DFT results

r2SCAN on HSE06 geometries predicts that a defect pair of substitutional Ta on the Hf site and substitutional S on the O site (Ta_Hf–S_O) in baddeleyite-type hafnium oxide (charge -1, spin 1, on the O site with 3 Hf at a mean 2.08 Å, about C1 symmetry, nucleus: Hf with 6 O at 2.04 to 2.34 Å and 1 S at 2.37 Å, 4.41 Å from the atom with the most spin) has a net spin on the atom (in its Voronoi cell) of 0.030 electrons.
DD-PBE0 on HSE06 geometries gives substitutional Ir on the Si site (Ir_Si) in 4H-silicon carbide (4H polytype, charge -1, spin 1, on the hexagonal site of Si, about Cs symmetry, nucleus: Si with 4 C at 1.84 to 1.89 Å, 3.12 Å from the atom with the most spin) (remark: the ground state is unsure) a net spin on the atom (in its Voronoi cell) of 0.024 electrons.